DFT results

According to GGA-PBEsol, Co2Pt2NiAl5 in Amm2, no. 38 (under uniaxial strain of +1.2% in the [010] direction) has a longest distance from Pt to its first shell of neighbours of 3.100 Å and a mean transverse strain of -0.534 %.
According to HSE06+D3, C10H14O4Pt in P-1, no. 2 (under 4 GPa pressure) has a longest distance from Pt to its first shell of neighbours of 1.975 Å and a change in volume of -16.61 %.